With r2SCAN meta-GGA, we obtain for wurtzite GaN with 8.33% Zn and 4.17% Nb on the cation sublattice (fully relaxed, single Ga42Zn4Nb2N48 SQS, single domain) (remark: not checked against measurements) an elastic stiffness C11 of 337 GPa, an elastic stiffness C12 of 130 GPa, an elastic stiffness C13 of 100 GPa, an elastic stiffness C33 of 364 GPa and an elastic stiffness C44 of 90 GPa.
With r2SCAN meta-GGA, we obtain for cation-codoped polar orthorhombic HfO2 containing La (6.25% of cation sites) and Mo (3.12% of cation sites) (fully relaxed (zero stress), one Hf29La2MoO64 SQS realization, single ferroelectric domain, Voigt axes 1 ∥ long lattice vector and 3 ∥ P counted from fluorite) (remark: not checked against measurements) an elastic stiffness C11 of 290 GPa, an elastic stiffness C22 of 376 GPa, an elastic stiffness C33 of 374 GPa, an elastic stiffness C23 of 122 GPa, an elastic stiffness C13 of 85 GPa and an elastic stiffness C12 of 111 GPa.
Calculations on orthorhombic Pca2_1 Hf0.5Zr0.5O2 with Gd and Ga on 3.12% and 3.12% of the cation sites and compensating V_O on 1.56% of the O sites (fully relaxed (zero stress), one Hf15Zr15GdGaO63 SQS realization, single ferroelectric domain, Voigt axes 1 ∥ long lattice vector and 3 ∥ P counted from fluorite) with DFT (PBEsol) (remark: not checked against measurements) yield an elastic stiffness C11 of 345 GPa, an elastic stiffness C22 of 380 GPa, an elastic stiffness C33 of 375 GPa, an elastic stiffness C23 of 130 GPa, an elastic stiffness C13 of 112 GPa and an elastic stiffness C12 of 145 GPa.
With HSE06 hybrid DFT, we obtain for wurtzite GaN with 16.7% Mg and 8.33% Nb on the cation sublattice (fully relaxed, single Ga36Mg8Nb4N48 SQS, single domain) (remark: not checked against measurements) an elastic stiffness C11 of 310 GPa, an elastic stiffness C12 of 125 GPa, an elastic stiffness C13 of 100 GPa, an elastic stiffness C33 of 309 GPa and an elastic stiffness C44 of 85 GPa.